Calculated properties

DFT-PBEsol predicts that CsZn4P2As (space group P4/mmm) has an arithmetic mean of the Voigt and Reuss shear moduli of 25.20 GPa, a modulus of elasticity (Hill average) of 63.14 GPa, a second-order elastic constant C33 of 59.76 GPa, a second-order elastic constant C44 of 22.55 GPa, a VRH Poisson's ratio of 0.253 and a polycrystalline longitudinal sound velocity of 3.841 km/s.
DFT-PBEsol gives NbCoSi (space group P-62m) (remark: doubtful: the average over energy may be far from the value at the Fermi level itself, and can even change the other way) a D(E) averaged from about 0.2 eV below to about 0.2 eV above EF of 0.863 states/eV per atom.
HSE06+BSE gives Rb2YScS4 (space group P2/m) an index of refraction at 589 nm (excitons included) of 2.501.
DFT-PBEsol gives PbCd3S4 (space group Cm) (remark: doubtful) a harmonic average of the effective mass of holes over crystal directions of 0.776 m_e.
DFT-r2SCAN gives SrCaMgAsBi (space group No. 36) a B0 of 39 GPa.
r²SCAN+D3(BJ) predicts that AuNCO (space group No. 63) (on the lattice of AgNCO) (remark: without LO-TO splitting) has an ω_max(Γ) of 2173 1/cm.
DFT-HSE06 gives VZr2HfN4 (space group No. 47) (on the lattice of HfZr2TiN4) a net magnetic moment μ of 0.27 Bohr magnetons per atom.
SevenNet-0 (machine-learned potential) gives Pb3Hf2O7 (space group I4/mmm) a V/N of 15.2 Å3/atom.
r²SCAN+D3(BJ) gives SnMgO2 (space group No. 107) (-0.5% biaxial strain in the (100) plane) an E(ε) − E(0) of 0.140 meV per atom and a mean in-plane normal stress in the tension-positive convention of -0.273 GPa.
DFT-r2SCAN gives TiO2 (titanium dioxide) (space group No. 12) (remark: without LO-TO splitting) an ω_max(Γ) of 805 1/cm. When TiO2 (rutile, P42/mnm) is measured, the highest zone-centre phonon is 826 cm⁻¹ (B2g, highest Raman-active mode).
DFT-HSE06 gives AlNiAs (space group No. 216) a D(E) averaged from about 0.2 eV below to about 0.2 eV above EF of 0.165 states/eV per atom, a ⟨vF⟩ of 6.262 10⁵ m/s, an arithmetic mean of the Voigt and Reuss shear moduli of 46.98 GPa, a modulus of elasticity (Hill average) of 126.0 GPa, a second-order elastic constant C11 of 172.9 GPa and a second-order elastic constant C12 of 111.4 GPa.
rMS-RPBEl predicts that Si5C3 (space group No. 160) (-1% uniaxial strain along [0001]) has a D(E) averaged from about 0.2 eV below to about 0.2 eV above EF of 0.150 states/eV per atom.